Simulation summary

orthorhombic CsK2Br3 (Immm) by r²SCAN -> ε_s 5.8